MS-PBEl predicts that the beryllium magnesium oxide BeMg3O4 (I-42m) has an atomic volume of 10.7 Å³ per atom.
DFT-HSE06 predicts that MgCN2 (Pnma) (remark: doubtful: it includes the strain energy of another functional's geometry) has a formation energy from the elements of -0.61 eV/atom. Measurements on MgCN2 (R-3m) find a formation enthalpy of -61 kcal/mol (298 K).
DFT-PBEsol gives the silver gold cobalt oxide Ag2AuCoO4 (Pm) a magnetization M of 0.00 Bohr magnetons per atom.
DFT-r2SCAN predicts that the yttrium palladium arsenide YPdAs (F-43m) (on the lattice of YPdSb) has a min. optical phonon freq. at Γ (imag. as negative) of 102.6 cm^-1.
MS0 gives Ba4Cd4SiGe3 (I4mm) (remark: doubtful: it includes the strain energy of another functional's geometry) a formation energy from the elements of -0.45 eV/atom.
PBEsol+SOC gives Ti (Pm-3n) a D(E) averaged from about 0.2 eV below to about 0.2 eV above EF of 2.354 states/eV per atom, a highest spin magnetic moment among all atomic sites of 0.440 Bohr magnetons and a maximum on-site orbital magnetic moment (absolute value) of 0.007 Bohr magnetons.
DFT-PBEsol predicts that In3Ga5N8 (P3m1) has a formation energy from the elements of -0.29 eV/atom.
PET-OMAD-S (machine-learned potential) predicts that MgZn5S5Se (Cm) has a formation energy from the elements of -0.89 eV/atom.
DFT-PBEsol predicts that intermetallic Pd5In (P4/mmm) (remark: without LO-TO splitting) has a highest Γ-point phonon frequency of 198 cm^-1.
HSE06+D3(BJ) gives In2SnSi3O11 (P1) an atomic volume of 13.8 Å³ per atom.
DFT-PBEsol gives intermetallic BaSr2Ca3Mg6 (C2/m) a longitudinal wave velocity of the polycrystalline aggregate of 4.031 km s⁻¹, a vt (polycrystal) of 2.281 km s⁻¹ and a θD from the mean sound velocity of 234.7 K.
GW (G0W0@r2SCAN) gives ordered GeS0.5Se1.5 (Cm) (-1.2% biaxial strain in the (001) plane) a theoretical Eg (direct) of 2.811 eV.
B3LYP gives ordered In0.6Al0.4P0.4As0.6 (R3m) a θD from the mean sound velocity of 322.6 K.
DFT-PBEsol gives Cu3PS4 (Pmn21) (remark: without LO-TO splitting) a highest Γ-point phonon frequency of 491 cm^-1. In the lab, it shows a highest zone-centre phonon of 539 cm⁻¹ (298 K, A' mode, IR and Raman).
DFT-HSE06 gives intermetallic VWRhPt (Pmmm) a D(E) averaged from about 0.2 eV below to about 0.2 eV above EF of 0.388 states/eV per atom and a Fermi velocity averaged over the Fermi surface of 7.350 10⁵ m/s.
DFT-PBEsol predicts that NbCu2Al3 (P4/mmm) has a (ρλ)_ab of 11.52 10⁻¹⁶ Ω m², a ρλ along the c-axis of 11.45 10⁻¹⁶ Ω m², an isotropic Poisson ratio (VRH) of 0.318, a longitudinal wave velocity of the polycrystalline aggregate of 6.053 km s⁻¹, a vt (polycrystal) of 3.130 km s⁻¹ and a θD from the mean sound velocity of 432.6 K.
MACE-MPA-0+D3(BJ) (machine-learned potential) gives Cs4ZnAsP (R3m) a formation energy from the elements of -0.38 eV/atom.
MS2 predicts that Ge2Si (P-3m1) (-1.5% biaxial strain in the (0001) plane) has a strain energy of 6.600 meV per atom and a direction-averaged in-plane stress σip (positive for tension) of -3.216 GPa.
PBEsol+D3 gives the rubidium indium oxide RbInO2 (R-3m) a compression modulus of 93 GPa.
DFT-r2SCAN gives CaLa2CrO6 (R-3) an atomic volume of 13.1 Å³ per atom.
DFT-r2SCAN gives SrAlGaB2O7 (R3) (remark: doubtful) a directional harmonic mean hole mass ⟨1/mh*⟩⁻¹ of 6.376 m_e.
revM06 gives ordered Hf0.5Zr0.5O2 (Cmmm) a theoretical Eg (direct) of 7.393 eV.
HISS predicts that the strontium aluminum oxide Sr3Al2O6 (I4/mmm) has a theoretical Eg (direct) of 4.585 eV. Experimentally, Sr3Al2O6 (Pa-3) has a band gap of 6.3 eV.
DFT-r2SCAN predicts that Ag2H6As2IBr (Pm) has a theoretical Eg (direct) of 2.462 eV.
DFT-r2SCAN gives NbAgAu (P63/mmc) a min. optical phonon freq. at Γ (imag. as negative) of 57.52 cm^-1.
DFT-r2SCAN predicts that ordered Mg0.5Cd0.5Pd (Fm-3m) (on the lattice of MgPd2Cu) has a D(E) averaged from about 0.2 eV below to about 0.2 eV above EF of 0.358 states/eV per atom, a Fermi velocity averaged over the Fermi surface of 8.642 10⁵ m/s, a directionally averaged bare plasma frequency of 7.792 eV and a direction-averaged resistivity scaling figure of merit (ρ0λ) of 8.273 10⁻¹⁶ Ω m².
DFT-PBEsol predicts that intermetallic YTiHfIr2 (I-4m2) has a min. optical phonon freq. at Γ (imag. as negative) of 82.26 cm^-1, a ρab (phonon-limited, 300 K) of 52.36 uOhm cm, a phonon-limited resistivity along the c axis at 300 K of 57.85 uOhm cm, an electron-phonon mass enhancement parameter λ of 0.428 and an electron mean free path at 300 K of 3.281 nm.
DFT-r2SCAN predicts that CsRb2Au3Br6 (C2/m) has a mean clamped-ion dielectric constant of 2.304 and a directionally averaged long-wavelength refractive index of 1.518.
DFT-PBEsol predicts that intermetallic Y2Pt3RhAl2 (P3m1) has a min. optical phonon freq. at Γ (imag. as negative) of 66.93 cm^-1, a ρab (phonon-limited, 300 K) of 18.53 uOhm cm, a phonon-limited resistivity along the c axis at 300 K of 25.04 uOhm cm, an electron-phonon mass enhancement parameter λ of 0.311 and an electron mean free path at 300 K of 7.814 nm.
DFT-r2SCAN gives the scandium copper telluride ScCuTe2 (P-421m) a theoretical Eg of 0.54 eV.
DFT-PBEsol gives K3Sc3Se2STe3 (Cm) a formation energy from the elements of -1.46 eV/atom.
MS-B86bl gives epsilon-FeSi (P213) an atomic volume of 10.8 Å³ per atom.